Ca11InSb9 (Iba2): theory against experiment

Density. Calculations give 4.43 g/cm³ with r2SCAN+rVV10. In the lab it is 4.38 g/cm³ (orthorhombic, calculated from X-ray cell).